{"formula": "Sc10Tl4O3", "sg": "I4/mmm", "xc": "the bands' velocities (r²SCAN, with PBEsol's spin-orbit correction)", "Drude plasma energy at the r2SCAN level, with any correction for the spin-orbit interaction [eV]": 2.03}
{"formula": "Ta5Ga3", "sg": "I4/mcm", "xc": "the bands' velocities (r²SCAN, with PBEsol's spin-orbit correction)", "Drude plasma energy at the r2SCAN level, with any correction for the spin-orbit interaction [eV]": 3.40}
{"formula": "Sc3As2Te", "sg": "I4/mmm", "xc": "the bands' velocities (r²SCAN, with PBEsol's spin-orbit correction)", "Drude plasma energy at the r2SCAN level, with any correction for the spin-orbit interaction [eV]": 3.89}
{"formula": "Hf3ZrC4", "sg": "Pm-3m", "xc": "the bands' velocities (r²SCAN, with PBEsol's spin-orbit correction)", "Drude plasma energy at the r2SCAN level, with any correction for the spin-orbit interaction [eV]": 3.18}
{"formula": "Y3HfN4", "sg": "C2/m", "case": "spin-orbit: if heavy", "xc": "the bands' velocities (r²SCAN, with PBEsol's spin-orbit correction)", "Drude plasma energy at the r2SCAN level, with any correction for the spin-orbit interaction [eV]": 4.64}
{"formula": "TaMo7", "sg": "C2/m", "case": "spin-orbit: if heavy", "xc": "the bands' velocities (r²SCAN, with PBEsol's spin-orbit correction)", "Drude plasma energy at the r2SCAN level, with any correction for the spin-orbit interaction [eV]": 7.50}
{"formula": "TaNb12In3", "sg": "Fm-3", "case": "spin-orbit: if heavy", "xc": "the bands' velocities (r²SCAN, with PBEsol's spin-orbit correction)", "Drude plasma energy at the r2SCAN level, with any correction for the spin-orbit interaction [eV]": 2.98}
{"formula": "CuSbSe", "sg": "Pmn21", "xc": "the bands' velocities (r²SCAN, with PBEsol's spin-orbit correction)", "Drude plasma energy at the r2SCAN level, with any correction for the spin-orbit interaction [eV]": 3.85}
{"formula": "Cu2HfIn", "sg": "Fm-3m", "xc": "the bands' velocities (r²SCAN, with PBEsol's spin-orbit correction)", "Drude plasma energy at the r2SCAN level, with any correction for the spin-orbit interaction [eV]": 5.56}
{"formula": "Y4ThN5", "sg": "C2/m", "case": "spin-orbit: if heavy", "xc": "the bands' velocities (r²SCAN, with PBEsol's spin-orbit correction)", "Drude plasma energy at the r2SCAN level, with any correction for the spin-orbit interaction [eV]": 3.99}
{"formula": "Hf6CoSb2", "sg": "P-62m", "xc": "the bands' velocities (r²SCAN, with PBEsol's spin-orbit correction)", "Drude plasma energy at the r2SCAN level, with any correction for the spin-orbit interaction [eV]": 3.29}
{"formula": "L21 Au2HfIn", "xc": "the bands' velocities (r²SCAN, with PBEsol's spin-orbit correction)", "Drude plasma energy at the r2SCAN level, with any correction for the spin-orbit interaction [eV]": 5.67}
{"formula": "Zr3PbN", "sg": "Cmcm", "xc": "the bands' velocities (r²SCAN, with PBEsol's spin-orbit correction)", "Drude plasma energy at the r2SCAN level, with any correction for the spin-orbit interaction [eV]": 3.20}
{"formula": "Th5GeAs4", "sg": "Immm", "xc": "the bands' velocities (r²SCAN, with PBEsol's spin-orbit correction)", "Drude plasma energy at the r2SCAN level, with any correction for the spin-orbit interaction [eV]": 4.65}
{"formula": "rock salt TaC", "sg": "Fm-3m", "xc": "the bands' velocities (r²SCAN, with PBEsol's spin-orbit correction)", "Drude plasma energy at the r2SCAN level, with any correction for the spin-orbit interaction [eV]": 8.40}
{"formula": "inverse perovskite Ca3TlN", "xc": "the bands' velocities (r²SCAN, with PBEsol's spin-orbit correction)", "Drude plasma energy at the r2SCAN level, with any correction for the spin-orbit interaction [eV]": 3.01}